Crystal & Method & Remark & Result \\
\hline
amorphous 67.4HfO₂·16.3La₂O₃·9.3SiO₂·7BaO & r2SCAN+rVV10 & a learned potential made the glass & density 7.602 g/cm³; Young's modulus 110 GPa; mean coordination of the cations 6.33; mean bond length 2.256 Å; formation energy -3.68 eV/atom \\
amorphous 33.3Al₂O₃·66.7TeO₂ & r2SCAN with HSE06's shift & a learned potential made the glass & computed Tauc gap 3.96 eV; refractive index at 633 nm 1.932 \\
a-Si₀.₉₃Ti₀.₀₇O₁.₃₈₁N₀.₄₁₃ & r2SCAN & a learned potential made the glass & computed gap with tail states 2.06 eV \\
amorphous Al50Sr50 oxide & r2SCAN with HSE06's shift & a learned potential made the glass & computed Tauc gap 4.79 eV; refractive index at 633 nm 1.712 \\
amorphous Ta89La11 oxide & r2SCAN+rVV10 & a learned potential made the glass & density 7.321 g/cm³; Young's modulus 86.2 GPa; mean coordination of the cations 5.91; mean bond length 2.040 Å; formation energy -3.10 eV/atom \\
Fe₆₄Co₁₆P₂₀ amorphous alloy & r2SCAN & a learned potential made the glass & density 7.301 g/cm³; mean coordination 12.3; mean bond length 2.549 Å; formation energy -0.121 eV/atom \\
amorphous 29.7In₂O₃·26.6Ga₂O₃·43.8ZnO & r2SCAN with HSE06's shift & a learned potential made the glass & refractive index at 633 nm 2.027 \\
amorphous 77.5SnO₂·11In₂O₃·4.6Al₂O₃·6.9ZnO & r2SCAN & a learned potential made the glass & static dielectric constant 14.7 \\
amorphous Hf86Si14 oxide & r2SCAN with HSE06's shift & a learned potential made the glass & computed Tauc gap 5.67 eV; refractive index at 633 nm 1.995 \\
amorphous Ge22Te69S9 & r2SCAN+rVV10 & a learned potential made the glass & density 5.202 g/cm³; Young's modulus 20.2 GPa; mean coordination 2.54; mean bond length 2.647 Å; formation energy 0.0289 eV/atom \\
amorphous Zr48Si22Ti18Hf12 oxide & r2SCAN+rVV10 & a learned potential made the glass & density 4.994 g/cm³; Young's modulus 126 GPa; mean coordination of the cations 5.74; mean bond length 2.019 Å; formation energy -3.44 eV/atom \\
amorphous Al58Zr23B19 oxide & r2SCAN & a learned potential made the glass & static dielectric constant 11.8 \\
amorphous 51.2SnO₂·19Ga₂O₃·21.4ZnO·8.3GeO₂ & r2SCAN & a learned potential made the glass & static dielectric constant 13.9 \\
amorphous 74HfO₂·26GeO₂ & r2SCAN+rVV10 & a learned potential made the glass & density 8.181 g/cm³; Young's modulus 135 GPa; mean coordination of the cations 5.97; mean bond length 2.049 Å; formation energy -3.20 eV/atom \\
a-AlO₀.₆₄₄N₀.₅₇₁ & r2SCAN & a learned potential made the glass & static dielectric constant 9.37 \\
amorphous 39.9In₂O₃·39.2SiO₂·21SnO₂ & r2SCAN & a learned potential made the glass & static dielectric constant 11.4 \\
a-Ge₅As₁₃Sb₂₈Te₅₄ & r2SCAN with HSE06's shift & a learned potential made the glass & refractive index at 1550 nm 4.953 \\
amorphous 39.9In₂O₃·36.4GeO₂·23.8SnO₂ & r2SCAN+rVV10 & a learned potential made the glass & density 6.239 g/cm³; Young's modulus 107 GPa; mean coordination of the cations 5.44; mean bond length 2.069 Å; formation energy -1.78 eV/atom \\
a-Si₀.₅₅Ca₀.₄₅O₀.₅₄₇N₀.₆₆₉ & r2SCAN & a learned potential made the glass & static dielectric constant 11.3 \\
amorphous 30.1Al₂O₃·49.6HfO₂·20.3Sc₂O₃ & r2SCAN with HSE06's shift & a learned potential made the glass & computed Tauc gap 5.73 eV; refractive index at 633 nm 1.948 \\
amorphous 77.7SiO₂·14.3P₂O₅·8ZnO & r2SCAN & a learned potential made the glass & static dielectric constant 4.36 \\
amorphous 64.9ZrO₂·19.6Al₂O₃·15.5Ta₂O₅ & r2SCAN with HSE06's shift & a learned potential made the glass & computed Tauc gap 5.03 eV; refractive index at 633 nm 2.052 \\
a-Ge₆Si₆As₃₁Se₅₇ & r2SCAN+rVV10 & a learned potential made the glass & density 4.199 g/cm³; Young's modulus 15.4 GPa; mean coordination 2.55; mean bond length 2.401 Å; formation energy -0.128 eV/atom \\
a-Si₀.₈₉Al₀.₁₁O₀.₁₇₆N₁.₁₇₉ & r2SCAN+rVV10 & a learned potential made the glass & density 3.049 g/cm³; Young's modulus 238 GPa; mean coordination of the cations 4.03; mean bond length 1.746 Å; formation energy -1.32 eV/atom \\
a-Hf₀.₅₂La₀.₃Al₀.₁₈O₁.₃₀₂N₀.₃₀₅ & r2SCAN with HSE06's shift & a learned potential made the glass & computed Tauc gap 4.07 eV; refractive index at 633 nm 2.148 \\
amorphous 50Al₂O₃·31.8Sc₂O₃·18.2SiO₂ & r2SCAN+rVV10 & a learned potential made the glass & density 3.227 g/cm³; Young's modulus 126 GPa; mean coordination of the cations 4.87; mean bond length 1.914 Å; formation energy -3.38 eV/atom \\
amorphous Nb50Zr50 oxide & r2SCAN+rVV10 & a learned potential made the glass & density 4.972 g/cm³; Young's modulus 102 GPa; mean coordination of the cations 6.20; mean bond length 2.066 Å; formation energy -3.22 eV/atom \\
a-Ga₁₃Ge₁₈Te₅₅.₂Se₁₃.₈ & r2SCAN+D3 & a learned potential made the glass & computed gap without tail states 1.04 eV \\
W₅₂Zr₂₂Si₂₆ amorphous alloy & r2SCAN & a learned potential made the glass & density 12.09 g/cm³; mean coordination 12.2; mean bond length 2.887 Å; formation energy -0.0549 eV/atom \\
amorphous 57.5Ta₂O₅·42.5MgO & r2SCAN & a learned potential made the glass & static dielectric constant 16.8 \\
a-Ge₃₈Sb₂₃Se₃₉ & r2SCAN with HSE06's shift & a learned potential made the glass; this method failed a lab check: Tauc gap, between like materials & computed Tauc gap 0.766 eV \\
amorphous 70.9Ta₂O₅·29.1ZrO₂ & r2SCAN & a learned potential made the glass & static dielectric constant 18.2 \\